LuHf2Pt3Sn2Bi [Imm2]; DFT-HSE06; bulk modulus K at the HSE06 level 133 GPa; shear modulus (HSE06) 67 GPa; HSE06 Young's modulus 172 GPa
CASN [Cc]; DFT-HSE06; bulk modulus K at the HSE06 level 183 GPa; shear modulus (HSE06) 102 GPa; HSE06 Young's modulus 258 GPa
ScHfVSiO8 [I-4m2]; DFT-HSE06; bulk modulus K at the HSE06 level 202 GPa; shear modulus (HSE06) 82 GPa; HSE06 Young's modulus 216 GPa
Hf3CO4 [R-3m]; DFT-HSE06; bulk modulus K at the HSE06 level 255 GPa; shear modulus (HSE06) 126 GPa; HSE06 Young's modulus 326 GPa
inverse spinel magnesium aluminate [P4122]; DFT-HSE06; bulk modulus K at the HSE06 level 213 GPa; shear modulus (HSE06) 131 GPa; HSE06 Young's modulus 326 GPa; vs expt.: MgAl2O4 (spinel, Fd-3m): bulk modulus = 197.9 GPa (298 K, adiabatic), shear modulus = 108.5 GPa (298 K), Young's modulus = 240 GPa (ceramic, sintered, about 5% porosity)
Ir4Si3As2Te3 [C2]; DFT-HSE06; bulk modulus K at the HSE06 level 158 GPa; shear modulus (HSE06) 101 GPa; HSE06 Young's modulus 250 GPa
OsIn2Ga [P42/mnm]; DFT-HSE06; bulk modulus K at the HSE06 level 117 GPa; shear modulus (HSE06) 69 GPa; HSE06 Young's modulus 174 GPa
MgZnSi2O6 [R3]; DFT-HSE06; bulk modulus K at the HSE06 level 256 GPa; shear modulus (HSE06) 156 GPa; HSE06 Young's modulus 389 GPa
AlTaN2 [P63/mmc]; DFT-HSE06; bulk modulus K at the HSE06 level 329 GPa; shear modulus (HSE06) 259 GPa; HSE06 Young's modulus 616 GPa
Al2W3N6 [P63/mcm]; DFT-HSE06; bulk modulus K at the HSE06 level 311 GPa; shear modulus (HSE06) 224 GPa; HSE06 Young's modulus 542 GPa
MgZnAlO2(BO3) [Pbam]; DFT-HSE06; bulk modulus K at the HSE06 level 186 GPa; shear modulus (HSE06) 89 GPa; HSE06 Young's modulus 231 GPa
Pb2Y2O7 [Fd-3m]; DFT-HSE06; bulk modulus K at the HSE06 level 163 GPa; shear modulus (HSE06) 81 GPa; HSE06 Young's modulus 208 GPa
YAlGeO5 [Pbam]; DFT-HSE06; bulk modulus K at the HSE06 level 197 GPa; shear modulus (HSE06) 107 GPa; HSE06 Young's modulus 273 GPa
K2TaNiAs2 [P-4m2]; HSE06+D3 (remark: relaxed again to a c axis 6% shorter than its try's); bulk modulus K at the HSE06 level 21 GPa; shear modulus (HSE06) 12 GPa; HSE06 Young's modulus 30 GPa
BeAl2SnN4 [Pmc21]; DFT-HSE06; bulk modulus K at the HSE06 level 191 GPa; shear modulus (HSE06) 116 GPa; HSE06 Young's modulus 289 GPa
Al3VO6 [R-3]; DFT-HSE06; bulk modulus K at the HSE06 level 250 GPa; shear modulus (HSE06) 138 GPa; HSE06 Young's modulus 349 GPa
Ga5Al3GeO14 [Cm]; DFT-HSE06; bulk modulus K at the HSE06 level 187 GPa; shear modulus (HSE06) 94 GPa; HSE06 Young's modulus 242 GPa
ordered In0.2Al0.8N [P21]; DFT-HSE06; bulk modulus K at the HSE06 level 197 GPa; shear modulus (HSE06) 114 GPa; HSE06 Young's modulus 287 GPa